{"formula": "β-Si3N4(0001) surface terminated with 6.0 NH2 and 6.0 NH per nm²", "case": "band of the symmetric N-H stretch of weakly hydrogen-bonded NH2 bonded to Si (3 modes per cell) at the reacting site before the step N-H* + Mo(NtBu)2(NMe2)2 → N-Mo(NtBu)2(NMe2)* + HNMe2, cell area 1.5 nm²", "xc": "PBEsol", "remark": "not checked against measurements", "infrared intensity (per cell, field normal to the surface) [km/mol]": 5.7}
{"formula": "α-cristobalite SiO2(101) slab bearing 4.9 single silanols (≡Si-OH) per square nanometer of surface", "case": "band of the Si-O stretch of OH bonded to Hf and Si (one mode per cell) at the reacting site before the step O-HfCl3* + H2O2 → O-HfCl2(OOH)* + HCl (earlier: HfCl4 binds at O-H and loses Cl as HCl), cell area 1.6 nm²", "xc": "r²SCAN+rVV10", "remark": "not checked against measurements; less sure, as it couples to atoms that were held", "infrared intensity (per cell, field normal to the surface) [km/mol]": 32}
{"formula": "H-terminated Si(110) (apart from the reaction site)", "case": "band of the bend of SiH bonded to three Si (4 modes per cell) beside the reacting site before the step BH3(g) → BH2* + H* (at two bonded surface atoms (bare Si and bare Si)), cell area 1.3 nm²", "xc": "r²SCAN+rVV10", "remark": "not checked against measurements", "infrared intensity (per cell, field normal to the surface) [km/mol]": 2.5}
{"formula": "amorphous HfO2 with 6.7 OH per nm²", "case": "band of the bend of OH bonded to two Hf (the 5th highest in wavenumber of 6 such; one mode per cell), 1.2 nm² cell", "xc": "PBEsol", "remark": "not checked against measurements; one small patch, and a learned potential made the glass", "infrared intensity (per cell, field normal to the surface) [km/mol]": 62}
{"formula": "Ru(0001) with hcp-site O at one-quarter-monolayer coverage in a (2×2) arrangement", "case": "band of the C-H stretch of CH2 bonded to C and Ru (the higher in wavenumber of 2 such; one mode per cell) at the reacting site after the step Pt(MeCp)Me3 → C9H15Pt* + H* (Pt(MeCp)Me3 dissociates at a C-H bond of the ring's methyl), cell area 1.0 nm²", "xc": "rev-vdW-DF2", "remark": "not checked against measurements; the product may have lower forms", "infrared intensity (per cell, field normal to the surface) [km/mol]": 0.2}
{"formula": "InGaZnO4 (amorphous, surface OH: 6.9 nm⁻²)", "case": "band of the O-H stretch of OH bonded to Ga (one mode per cell) at the reacting site after the step O-Si(SiCl3)Cl2* + H2O → O-Si(SiCl3)Cl(OH)* + HCl (earlier: Si2Cl6 binds at O-H and loses Cl as HCl; SiCl3 = trichlorosilyl), cell area 1.2 nm²", "xc": "rev-vdW-DF2", "remark": "not checked against measurements; one small patch, and a learned potential made the glass; the product may have lower forms", "infrared intensity (per cell, field normal to the surface) [km/mol]": 5.4}
{"formula": "adsorbate-free Mo(110)", "case": "band of the antisymmetric C-H stretch of CH2 bonded to C and three Mo (one mode per cell) at the reacting site after the step ZnEt2 → ZnEt* + Et*, cell area 1.1 nm²", "xc": "rev-vdW-DF2", "remark": "not checked against measurements; the product may have lower forms", "infrared intensity (per cell, field normal to the surface) [km/mol]": 0.0}
{"formula": "pristine GaAs(110)", "case": "band of the antisymmetric N-C stretch of CH3 bonded to N (one mode per cell) at the reacting site after the step SiMe3(NMe2) → SiMe3* + NMe2*, cell area 1.4 nm²", "xc": "r²SCAN+rVV10", "remark": "not checked against measurements; the product may have lower forms", "infrared intensity (per cell, field normal to the surface) [km/mol]": 0.5}